Computed values

GeSb2Se2Te2 (space group R-3m), (10-11) surface, 10.6 Å film by r2SCAN meta-GGA → ionisation energy 4.60 eV
boron nitride, thin film exposing the (110) face, ca. 8 Å thick by GGA-PBE → ionisation energy 6.58 eV
ordered GeS₀.₅Se₀.₂₅Te₀.₂₅ (space group Cm, No. 8), two-dimensional structure, 1L by SCAN (remark: doubtful) → ionisation energy 4.74 eV
WSSe (space group R3m), sheet, 4 layers by GGA-PBEsol (remark: doubtful) → ionisation energy 5.65 eV
BiSbSe₃ (space group R3m, No. 160), two-dimensional structure, thickness of 2 layers by revPBE+D3(BJ) (remark: doubtful) → ionisation energy 5.23 eV
nickel(IV) oxide, neutral V(Ni) in a sheet, biaxial strain ε_∥ = -1.5%, cell size 36 atoms by GGA-PBEsol → ionisation energy 7.99 eV
AlSc₅N₆ (space group C2/m, No. 12), (100)-oriented surface, film thickness 20.1 Å by DFT-LDA → ionisation energy 3.77 eV
zinc-blende cadmium(II) selenide (space group F4̄3m, No. 216), (110)-oriented surface, film thickness 4.4 Å by DFT-LDA → ionisation energy 5.95 eV; vs lab value: CdSe (wurtzite, P63mc): ionisation energy 6.62 eV ((110) face, photothreshold)
WZ indium monoarsenide, (101̄0)-oriented surface, film thickness 14.9 Å by GGA-PBEsol → ionisation energy 4.85 eV; vs lab value: InAs (F-43m): ionisation energy 5.31 eV (photothreshold)
wurtzite carborundum, (101̄0)-oriented surface, 13.3 Å film with H-terminated surfaces by r2SCAN+D4 → ionisation energy 5.11 eV
ordered Sn₀.₅Ge₀.₅O₂ (space group P4̄2₁m, No. 113), (001)-oriented surface, film thickness 6.1 Å by GGA-PBEsol → ionisation energy 7.89 eV
beta-Si3N4 (space group P63/m), (0001) surface, 5.8 Å film by r2SCAN+D3(BJ) → ionisation energy 6.42 eV
CuPt-ordered GaAs₀.₅Sb₀.₅, (112̄0)-oriented surface, film thickness 8.3 Å by rVV10 → ionisation energy 4.83 eV
cadmium germanium diphosphide (space group R3m, No. 160), (112̄0)-oriented surface, film thickness 4.0 Å by GGA-PBEsol → ionisation energy 5.64 eV
Si₂CGe (space group P3m1, No. 156), (112̄0)-oriented surface, film thickness 3.5 Å by optB86b-vdW → ionisation energy 4.65 eV
ordered Mg₀.₈Zn₀.₂O (space group Immm, No. 71), (010)-oriented surface, film thickness 8.4 Å by GGA-PBEsol → ionisation energy 4.98 eV
CrCl3 (space group C2/m), sheet, 1 layer by rev-vdW-DF2 → ionisation energy 6.77 eV
scandium sesquiselenide (space group Pnma, No. 62), (010)-oriented surface, film thickness 5.7 Å by GGA-PBE → ionisation energy 5.90 eV
In2Al3Sb5 (space group R3m), (11-20) surface, 8.9 Å film by GGA-PBEsol → ionisation energy 4.79 eV
rutile magnesium difluoride, (001)-oriented surface, film thickness 4.6 Å by DFT-LDA → ionisation energy 7.62 eV
wurtzite beryllium monoxide, (112̄0)-oriented surface, film thickness 8.1 Å by SCAN → ionisation energy 7.72 eV
ordered GeTe₀.₂₅S₀.₇₅, two-dimensional structure by SCAN → ionisation energy 4.61 eV
WZ gallium monoarsenide, (112̄0)-oriented surface, film thickness 8.0 Å by PW91 → ionisation energy 5.24 eV; vs lab value: GaAs (phase not stated): ionisation energy 5.47 eV (photothreshold)
Ga2S3 (space group R-3), (11-20) surface, 6.2 Å film by HSE06@PBE (remark: doubtful: the cells may differ in a second way, such as a distortion that only some of them made, so their differences needn't come from the stated change) → ionisation energy 7.15 eV